First-principles data

crystal; space group; system; theory; remark; result
bixbyite In₂O₃; Ia3̄; N_O–Ge_In center, charge +3, spin 1/2, on the In site with 6 O at a mean 2.19 Å, about C1 symmetry, nucleus: O with 1 Ge at 1.93 Å and 3 In at 2.19 to 2.28 Å, 2.87 Å from the atom with the most spin; r²SCAN on HSE06 geometries; -; "quadrupole coupling eQVzz/h of ¹⁷O -3.40 MHz; net spin on the atom (in its Voronoi cell) 0.020 electrons"
fluorinated wurtzite ZnO(10-10), with 11.9 F per nm²; -; reaction Zn(PMe3)* + PMe3(g) → Zn(PMe3)2* at a top Zn atom (originally bonded to 4 F and 1 O), 1.34 nm² cell; HSE06-D3(BJ)//r²SCAN+rVV10; "not checked against measurements; a state may be metastable; the surface is metastable, as it has a lower form"; reaction energy of the ligand's uptake -1.72 eV
a-SiO₂ with a surface OH coverage of 4.1 per nm²; -; "reaction O-H* + Hf(MeCp)2Me(OMe) → O-Hf(MeCp)2Me* + MeOH (Hf(MeCp)2Me(OMe) = methoxo(methyl)bis(methylcyclopentadienyl)hafnium) at a full inhibitor layer of butylphosphonic acid (bound by BuPO3H2 + OH* → PC4H10O3* + H2O; 3.4 per nm²), less one molecule per cell,, 1.45 nm² cell, gas at 10 Pa"; transition-state theory on ωB97M-V//r²SCAN+rVV10; "not checked against measurements; a spectator ligand has slipped on or left its metal; from a constrained structure, not a true saddle; one patch of a glass that a learned potential made; the separated products may be too high; the slab has a lower form; with estimated vibrations"; "log10 of the net rate per site in s⁻¹, ignoring competing reactions (150 °C) -10.4; log10 of the net rate per site in s⁻¹, ignoring competing reactions (250 °C) -9.4; log10 of the net rate per site in s⁻¹, ignoring competing reactions (350 °C) -8.6"
a-InGaZnO (In:Ga:Zn = 2:1:2); -; "Ga atom (bonded to 5 O; 2.32 Å from the defect) at interstitial H (charge -1; as a hydroxyl; nearest metals Ga at 2.3 Å, In at 2.4 Å, Zn at 2.7 Å, In at 2.7 Å and Zn at 2.8 Å)"; LAK on r²SCAN geometries; "such values missed their lab check; a learned potential made the glass; it may ionize in a larger cell; metals trap two of the electrons, and in HSE06 such forms are almost never as stable as charge +1"; quadrupole coupling C_Q of ⁷¹Ga -41.5 MHz
HfSiO4; I41/amd; Sb on Si's site; HSE; "a charge may not be stable; this method missed its lab check on levels"; "zero phonon line (hole capture at charge 0) 3.95 eV; relaxation energy (hole capture at charge 0) 1.75 eV; mean phonon energy (hole capture at charge 0) 58 meV; lower bound on the Huang Rhys factor (hole capture at charge 0) 30.2; classical barrier to nonradiative capture (hole capture at charge 0) 0.69 eV; emission peak if radiative (hole capture at charge 0) 2.20 eV"
bare Cu(111); -; "reaction [C11H19O2]* + HfCp(NMe2)3 → NMe2* + [C11H19O2]Hf(C5H5)(NMe2)2* (HfCp(NMe2)3 = (cyclopentadienyl)tris(dimethylamido)hafnium) at a full inhibitor layer of 2,2,6,6-tetramethyl-3,5-heptanedione (enol) (bound by Hthd → C11H19O2* + ½ H2; 1.3 per nm²), 1.48 nm² cell, gas at 10 Pa"; transition-state theory on r²SCAN+rVV10; "not checked against measurements; from a constrained structure, not a true saddle; the top may be a constrained point on the way into the layer; with estimated vibrations"; "log10 of the prefactor of the reaction from the adsorbed state in s⁻¹ (250 °C) 12.7; log10 of the rate constant of the reaction from the adsorbed state in s⁻¹ (250 °C) -2.4"
Cs–Hg pair (neutral atoms, isolated); -; lowest electronic state found, relative to the separate atoms; scalar-relativistic PBE0; not checked against measurements; "interaction energy (2.6 Å apart) 1.723 eV; interaction energy (2.8 Å apart) 1.022 eV; interaction energy (3 Å apart) 0.544 eV; interaction energy (3.25 Å apart) 0.209 eV; interaction energy (3.5 Å apart) 0.042 eV; interaction energy (3.75 Å apart) -0.035 eV"
LuTl3; Pm-3m; -; r²SCAN + Boltzmann transport with electron-phonon scattering; this method missed its lab check on Hall coefficients for a constant mean free path; "ordinary weak-field Hall coefficient at 295 K (negative if electron-like) -2.31 ×10⁻¹⁰ m³/C; phonon-limited Hall mobility at 295 K 13 cm²/(V s)"
sinoite (Si₂N₂O); -; Hᵢ–V_N center, charge -2, C1 symmetry; RPBE at r²SCAN's lattice; -; bond length H-Si (at the defect) 1.570 Å
pristine TiN(100); -; "reaction Mo(NtBu)2(NMe2)2 → Mo(NtBu)2(NMe2)* + NMe2* (Mo(NtBu)2(NMe2)2 = bis(tert-butylimido)bis(dimethylamido)molybdenum) at a full inhibitor layer of butanethiol (bound by BuSH → C4H9S* + ½ H2; 5.6 per nm²), less one molecule per cell,, 1.78 nm² cell, gas at 10 Pa"; transition-state theory on r²SCAN+rVV10; "not checked against measurements; a surface atom is drawn up, over an unknown barrier; from a constrained structure, not a true saddle; its electronic state is in doubt; the reference layer relaxed to a lower form; with estimated vibrations"; "Arrhenius activation energy of the reaction from the adsorbed state (250 °C) 5.34 eV; log10 of the prefactor of the reaction from the adsorbed state in s⁻¹ (250 °C) 8.6; log10 of the rate constant of the reaction from the adsorbed state in s⁻¹ (250 °C) -42.9; log10 of the reaction probability per collision (250 °C) -56.7"
the gas-phase dissociation SiMe2(nBu)⁻ → SiMe(nBu)⁻ + CH3; -; -; ωB97M-V//ωB97X-D3(BJ); not checked against measurements; dissociation energy at 0 K 3.23 eV
tetragonal P4mm BaTiO₃(001) slab between two Ru-terminated RuAl(001) contacts held at the same potential; -; 17 cation planes thick, ending in BaO, CsCl-type RuAl strained to fit the film, abrupt single-domain model; spin-polarized r²SCAN+rVV10 on geometries relaxed without spin; "the same calculation in r2SCAN+rVV10 missed its lab check; the electrode is strained by up to 5.9%; carriers spilled into the film in r2SCAN+rVV10, so barriers and fields reflect a pinned band edge, not the interface; includes any change in the interface's bonding"; change in the electron barrier on polarization switching (pointing away from the electrode minus toward it) 0.19 eV